Calculated properties

Ti4AlC2Se (space group P-6m2), on the lattice of Ti4GaC2Se
functional: r2SCAN+SOC
mean density of states in a window of roughly ±0.2 eV centred on EF: 0.248 states/eV per atom

orthorhombic GaNi₄Hf (space group No. 65)
functional: hybrid DFT (HSE06)
frequency of the lowest Γ-point optical mode (negative values denote imaginary frequencies): 32.98 cm⁻¹